Simulation summary

compound, space group, case, theory, remark, E_surf [J/m2]
half-Heusler LiZnAs, F-43m, "(110) surface, 16.6 Å film", r²SCAN, -, 0.58
CaPb2Te3, "Immm, No. 71", "(010) slab, 12.8 Å slab", HSE, -, 0.19
FePt, "C2/m, No. 12", "(100) slab, 8.6 Å slab", MEAM (force field), -, 2.34
NiBiO4, "I41md, No. 109", "(110) slab, 4.7 Å slab", GGA-PBEsol, -, 0.67
TaNiSi, Pnma, "(100) surface, 6.2 Å film", MACE-MPA-0 (machine-learned potential), -, 2.95
Co2V2O7, "C2/m, No. 12", "(010) slab, 8.5 Å slab", r2SCAN+rVV10, doubtful: it includes the strain energy of another functional's geometry, 0.75
Ti4MoC4, "I4/m, No. 87", "(001) slab, 6.5 Å slab", HSE, doubtful: it includes the strain energy of another functional's geometry, 1.82
CaMnSb2, P4/nmm, "(101) surface, 11.9 Å film", MACE-MPA-0 (machine-learned potential), not the ground state, 0.51
Fe3Al4, "I4/mmm, No. 139", "(100) slab, 4.5 Å slab", HISS, doubtful: it includes the strain energy of another functional's geometry, 1.61
Y6Ru5Ag, "Immm, No. 71", "(001) slab, 7.2 Å slab", r²SCAN, -, 1.79
InAlN2, "Pna21, No. 33", "(010) slab, 10.0 Å slab", GGA-PBEsol, -, 1.88
La2NiAgZn, "P21/m, No. 11", "(010) slab, 4.5 Å slab", r²SCAN, -, 1.00
Ir2Rh, "P-3m1, No. 164", "(0001) slab, 13.2 Å slab", HSE, doubtful: it includes the strain energy of another functional's geometry, 2.64
Al2VO5, "Cmcm, No. 63", "(001) slab, 14.3 Å slab", HSE, doubtful: it includes the strain energy of another functional's geometry, 0.94
Ir3Rh, "P63/mmc, No. 194", "(0001) slab, 6.6 Å slab", MACE-MPA-0 (machine-learned potential), -, 2.31
Ag3O4, "P21/c, No. 14", "(010) slab, 4.6 Å slab", r²SCAN, -, 1.13
WV2O6, P42/mnm, "(001) surface, 4.3 Å film", GGA-PBEsol, -, 1.65
BaMg2AuSi, I4mm, "(100) surface, 9.1 Å film", r2SCAN+rVV10, doubtful: it includes the strain energy of another functional's geometry, 1.03
Sc2FeCo3, "P63/mmc, No. 194", "(10-10) slab, 4.2 Å slab", r²SCAN, -, 1.95
CrRu5Al4, P4/mmm, "(101) surface, 11.6 Å film", AM05, doubtful: it includes the strain energy of another functional's geometry, 3.16
Al4PAsSb2, "P3m1, No. 156", "(11-20) slab, 4.1 Å slab", r²SCAN, -, 0.53
TiAl5, C2/m, "(010) surface, 4.3 Å film", MACE-MPA-0 (machine-learned potential), -, 1.02
TiGa, "I41/amd, No. 141", "(001) slab, 14.4 Å slab", r²SCAN, -, 1.47
CaNi2O5, Pmmn, "(100) surface, 3.6 Å film", r²SCAN, -, 0.55
VPt8, I4/mmm, "(110) surface, 11.7 Å film", HSE, doubtful: it includes the strain energy of another functional's geometry, 1.85
CaNiSi2, "P63/mmc, No. 194", "(11-20) slab, 9.6 Å slab", r2SCAN+rVV10, -, 1.33
UIr2Si2, P4/nmm, "(100) surface, 4.1 Å film", GGA-PBEsol, not the ground state, 1.95
MgCd4O5, "I4/m, No. 87", "(001) slab, 9.2 Å slab", MACE-MPA-0 (machine-learned potential), -, 0.54
Mn4CuAl5, "P4/mmm, No. 123", "(110) slab, 5.8 Å slab", GGA-PBEsol, -, 2.04
Fe4GaAl5, "P4/mmm, No. 123", "(110) slab, 6.2 Å slab", SevenNet-0 (machine-learned potential), -, 1.61
IrCo2Al, "P4/mmm, No. 123", "(110) slab, 7.4 Å slab", r²SCAN, -, 1.93
TiNbMoZn, P4mm, "(110) surface, 4.6 Å film", r²SCAN, -, 2.15